Compound, Symmetry, Case, Functional, Result
As1 Ga1 Ni6, Fm3̄m, -, r2SCAN, shear modulus 88 GPa; Young's modulus 231 GPa
C1 Sn1 Ti1 V1, P6₃mc, -, PBEsol with the coupling to phonons, Sommerfeld coefficient γ 9.52 mJ/(mol K²)
Mg2 O4 Pt1, Imma, -, r2SCAN, density 6.60 g/cm³; energy above competing phases 11 meV/atom; cohesive energy 4.92 eV/atom
Ge1 Pd5, C2/m, -, G₀W₀@r2SCAN, lifetime of electrons at 2 eV by G0W0 8.7 fs; inelastic mean free path of electrons at 2 eV by G0W0 5.9 nm; inelastic mean free path of electrons at 5 eV by G0W0 1.3 nm; lifetime of holes at 2 eV by G0W0 2.6 fs; inelastic mean free path of holes at 2 eV by G0W0 0.4 nm
Rh4 Ru5, I4/mmm, -, r2SCAN+rVV10, shear modulus 203 GPa; Young's modulus 503 GPa
La3 O1 Zn1, Cmcm, -, r2SCAN, magnetic moment 0.0 μB per atom
Ba1 O5 Y2 Zn1, Pnma, -, r2SCAN, magnetic moment 0.0 μB per atom
Ag2 Be1 S4 Sn1, I4̄, wavelength: 248, "HSE06 with independent particles, at long wavelengths", long-wave refractive index by independent particles on HSE06's bands 2.43; long-wave birefringence by independent particles on HSE06's bands 0.032